DFT results

Q: What does DFT (r2SCAN) give for Ag at a Σ3(110) twist GB in bcc Mo (0.84 nm² per solute atom) (remark: not checked against measurements)?
A: The free surface segregation energy E_seg (bulk Mo substitutional reference, as-cleaved solute site, exothermic negative) is -1.64 eV.